First-principles data

Q: What does HSE give for a (11-20) film of CdInPSe (about 8 Å thick (on the ordered crystal's own axes), with Sb for the outermost P)?
A: The VBM depth below vacuum is 5.5 eV.

Task: estimate the GGA-PBEsol result for Pb$_4$Sn$_2$Mg$_2$Te$_3$S$_5$ in P1.
Answer: energy of mixing ΔE$_{mix}$ (reference states: Pb$_2$SnMgTe$_4$ and Pb$_2$SnMgS$_4$, both in space group C2/m) 60.34 meV/atom

Q: What does GGA-PBEsol give for a sheet of HfTiS4?
A: The EA is 5.7 eV.

Q: What does r²SCAN give for a neutral vacant gallium site (site 1 of 3) in InGa$_3$Al$_3$Sb$_7$ in Imm2 (28-atom cell, from the pure elements)?
A: The E$_f$ is 2.8 eV.

Task: estimate the GGA-PBEsol result for AuCu$_4$ in Immm.
Answer: bulk elastic modulus 169 GPa

Task: estimate the r²SCAN result for sulfur-site silicon in B3 beryllium monosulfide (1 in 27).
Answer: net spin magnetization integrated over the cell 2 Bohr magnetons and maximum local spin moment 0.503 Bohr magnetons

Q: What does DFT-LDA give for germanium-site sodium (site 2 of 2) in trigermanium tetranitride in P31c (1 in 12) (remark: doubtful: the moment doesn't fit the electron count, so bands are partly filled on this k-mesh)?
A: The net spin magnetization integrated over the cell is 2.726 Bohr magnetons and the maximum local spin moment is 0.242 Bohr magnetons.

Task: estimate the HSE result for neutral copper on the gold site in AuCu$_3$Zn$_4$ in P4/mmm (32-atom cell, from the pure elements) (remark: doubtful: it includes the strain energy of another functional's geometry).
Answer: E$_f$ 0.2 eV

Q: What does r²SCAN give for CsSnFBr$_2$ in P2$_1$/m?
A: The theoretical E$_g$ (direct) is 3.195 eV.

Task: estimate the GGA-PBEsol result for a neutral Y vacancy in YZnRhGe2 in I-4m2 (25-atom cell, from the pure elements).
Answer: E$_f$ 4.3 eV

Q: What does r²SCAN give for the (100) surface of Ba2GaSnAs in P21/m (22.6 Å film)?
A: The γ$_{surf}$ is 0.3 J/m2.

Task: estimate the GGA-PBEsol result for Ru$_2$TaVO$_8$ in Imm2.
Answer: polycrystalline shear wave velocity 3.772 km s⁻¹ and Debye temperature from elastic constants 576.3 K